First-principles data

| Crystal | Case | Functional | Remark | Harmonic vibrational frequency [cm⁻¹] |
|---|---|---|---|---|
| α-cristobalite SiO₂(101) slab bearing 4.9 single silanols (≡Si-OH) per square nanometer of surface | band of the bend of OH bonded to Si (mixed with the Si-O stretch of OH bonded to Si; motion of the slab's own bonds; the lower in wavenumber of 2 such; one mode per cell) at the reacting site before the step O-SiMe3* + SiCl4 → O-SiCl3* + SiMe3Cl (earlier: SiMe3(NMe2) binds at O-H and loses NMe2 as HNMe2), 1.6 nm² surface cell | rev-vdW-DF2 | such values missed their lab check in r2SCAN+rVV10 | 866 |